With r²SCAN+rVV10, we obtain for SnCrSe2 (space group P2_1/m) an electric field gradient (EFG) Vzz at chromium nuclei of 0.57 ×10²¹ V/m², an EFG asymmetry (Cr) of 0.58, an unsigned quadrupole coupling constant (QCC) of Cr of 2.08 MHz, a highest ν_NQR(Cr) of 1.09 MHz, an electric field gradient (EFG) Vzz at tin nuclei of 7.96 ×10²¹ V/m² and an EFG asymmetry (Sn) of 0.17.